MgCdS2 [Pm] was studied in r2SCAN, where its ε(0) equals 6.9.

AlSCl [P3m1] (+0.5% uniaxial strain along [1-100]) was studied in HSE06+D3, where its computed direct band gap equals 5.147 eV, its strain-induced change in total energy equals 0.138 meV/atom and its uniaxial tensile stress (negative in compression) equals 0.408 GPa.